Computed values

[PBEsol] monoclinic lanthanum oxyorthosilicate (P2_1/c, #14), In incorporated on the Si sublattice (In_Si), 1/4 substitution: cell spin magnetic moment = 0.999 μB, largest atomic spin magnetic moment = 0.272 μB
[PBE] L11 PtCu: lattice parameter along the a axis = 2.733 Å, lattice constant c = 12.94 Å, crystallographic density Dx = 15.38 g cm⁻³, mean nearest-neighbor separation = 2.673 Å, closest atom–atom distance = 2.673 Å [measured: a = 2.7, c = 12.9 Å (L1_1 (rhombohedral, ordered)); PtCu (hongshiite, R-3m): density = 15.75 g/cm³]
[PBE] In4As3Sb (Amm2), Si substituting for As (site 2 of 2), 8.33% Si (remark: doubtful): cell spin magnetic moment = 0.006 μB, largest atomic spin magnetic moment = 0.000 μB
[rigid-ion Morse (force field)] h-magnesia (10-10) surface (P6_3/mmc, #194), 15.2 Å slab: γ_surf = 1.08 J/m2 [measured: MgO (phase not stated): surface energy = 1.2 J/m² (single crystal, effective cleavage initiation energy, approximate mean, precracked and tested at 77 K, double-cantilever beam cleavage)]
[r2SCAN] hexagonal Au10 Rb1 Sr1 (P6/mmm, #191): average volume per atom = 21.6 Å³ per atom
[PBEsol] monoclinic La1 Nb1 O8 Ta1 Y1 (P2, #3): E_form = -3.31 eV atom⁻¹
[HSE06@PBE] MgZnSe2 (R3m), (11-20) surface, 6.1 Å film: electron affinity χ = 3.11 eV
[PBEsol] tetragonal As1 B2 Sb1 (P-4m2, #115), neutral As antisite on the B site (As_B), supercell size: 32 atoms: avg. 1NN radial relaxation around the defect (+ outward, − inward) = 0.344 Å, maximum change in position of a host atom = 0.470 Å
[PBEsol] AgBiOTe (P4/nmm): elastic stiffness c44 = 35.25 GPa
[HSE06@PBE] trigonal B1 Li1 Se2 (11-20) surface (P3m1, #156), 7.0 Å slab: theoretical band gap = 2.30 eV
[PBEsol] trigonal C2 Ge1 Si2 Sn1 (P3m1, #156): lattice parameter along the a axis = 3.487 Å, lattice constant c = 8.747 Å
[PBE+rVV10L] rhombohedral ordered GaSe0.5S0.5 (R3m, #160), two-dimensional structure, number of layers: 2 (remark: doubtful): electron affinity χ = 4.29 eV